DFT results

Task: estimate the r2SCAN meta-GGA result for Pt5Ag3 intermetallic in No. 38.
Answer: ΔE_f -0.04 eV/atom

Task: estimate the r2SCAN meta-GGA result for aluminum indium gallium phosphide (AlIn3Ga6P10) in No. 1.
Answer: ΔE_f -0.48 eV/atom

Q: What does r2SCAN meta-GGA give for scandium zinc germanide (Sc2Zn3Ge) in No. 69?
A: The ΔE_f is -0.53 eV/atom.

Task: estimate the PET-OMAD-S (machine-learned potential) result for MgCd3Ta4Cu16 in P-43m.
Answer: ΔE_f 0.10 eV/atom

Task: estimate the r2SCAN+rVV10 result for iridium cobalt telluride (IrCo3Te8) in No. 12.
Answer: ΔE_f -0.20 eV/atom

Q: What does r2SCAN meta-GGA give for CsRbHg2 intermetallic in No. 2?
A: The ΔE_f is -0.25 eV/atom.

Task: estimate the SevenNet-l3i5 (machine-learned potential) result for Ca2AuGa intermetallic in No. 38 (remark: doubtful: it relaxed to a cell whose proportions differ from the given one's by over 8%).
Answer: ΔE_f -0.65 eV/atom

Task: estimate the DFT (PBEsol) result for magnesium nickel telluride (MgNi2Te3) in No. 182.
Answer: ΔE_f -0.24 eV/atom

Task: estimate the SCAN result for Ti4C2SnPb in No. 10 (remark: doubtful: it includes the strain energy of another functional's geometry).
Answer: ΔE_f -0.75 eV/atom

Task: estimate the r2SCAN meta-GGA result for Sr4Cu4Sc3AlN4 in I4mm.
Answer: ΔE_f -0.57 eV/atom

Q: What does PET-MAD-S 1.6 (machine-learned potential) give for NbWMo intermetallic in No. 12?
A: The ΔE_f is -0.03 eV/atom.

Task: estimate the r2SCAN+SOC result for VPd2Au2 in I4/mmm.
Answer: ΔE_f -0.16 eV/atom

Q: What does TM give for Ta3Ir3RuAl intermetallic in No. 139?
A: The ΔE_f is -0.61 eV/atom.

Task: estimate the DFT (PBEsol) result for ZrAu2Al2 in P4/nmm.
Answer: ΔE_f -0.53 eV/atom

Task: estimate the r2SCAN+rVV10 result for CdAt2 in No. 166.
Answer: ΔE_f -0.78 eV/atom

Q: What does PET-MAD-S 1.6 (machine-learned potential) give for RuPd3Si2Ge2 in No. 6?
A: The ΔE_f is -0.44 eV/atom.

Q: What does r2SCAN+D3(BJ)-ATM+SOC give for Sr4Ag intermetallic in No. 87 (remark: doubtful: it includes the strain energy of another functional's geometry)?
A: The ΔE_f is -0.06 eV/atom.

Q: What does PET-MAD-S 1.6 (machine-learned potential) give for Ga6AlInAs6Sb2 in No. 6?
A: The ΔE_f is -0.38 eV/atom.

Q: What does r2SCAN meta-GGA give for scandium tungsten carbide (Sc2W2C3) in No. 12?
A: The ΔE_f is -0.57 eV/atom.

Q: What does DFT (PBEsol) give for Zr2Ni3CuGa2 intermetallic in No. 156?
A: The ΔE_f is -0.56 eV/atom.

Q: What does rMS-RPBEl give for lanthanum indium telluride (La4InTe3) in No. 139 (remark: doubtful: it includes the strain energy of another functional's geometry)?
A: The ΔE_f is -1.38 eV/atom.

Task: estimate the HSE06 hybrid DFT result for Cs4Li4SeS3 in No. 8.
Answer: ΔE_f -1.13 eV/atom

Task: estimate the r2SCAN meta-GGA result for vanadium tungsten oxide (V6WO12) in No. 148.
Answer: ΔE_f -2.54 eV/atom

Q: What does PET-OMat-S (machine-learned potential) give for MgNi6Ge6 in P6/mmm?
A: The ΔE_f is -0.26 eV/atom.

Task: estimate the DFT (PBEsol) result for platinum nickel palladium germanide (Pt4Ni3PdGe4) in No. 121.
Answer: ΔE_f -0.41 eV/atom

Task: estimate the HSE06 hybrid DFT result for Au8Ag3Al2 intermetallic in No. 65 (remark: doubtful: it includes the strain energy of another functional's geometry).
Answer: ΔE_f -0.12 eV/atom

Q: What does optB86b-vdW give for Sb3Te2Se2 in No. 12 (remark: doubtful: it includes the strain energy of another functional's geometry)?
A: The ΔE_f is -0.13 eV/atom.

Task: estimate the DFT (PBEsol) result for Zr2ScRhCu2Al3 in No. 38.
Answer: ΔE_f -0.59 eV/atom

Task: estimate the r2SCAN meta-GGA result for cesium calcium manganese chloride (CsCaMnCl6) in No. 5.
Answer: ΔE_f -2.03 eV/atom

Task: estimate the HSE06 hybrid DFT result for barium aluminum silicide (BaAl2Si2) in No. 139 (remark: doubtful: it includes the strain energy of another functional's geometry).
Answer: ΔE_f -0.31 eV/atom

Task: estimate the DFT (PBEsol) result for Hf4Zr8AgAu3 intermetallic in No. 139.
Answer: ΔE_f -0.28 eV/atom

Q: What does DFT (PBEsol) give for Ge3Si2C in No. 119?
A: The ΔE_f is 0.38 eV/atom.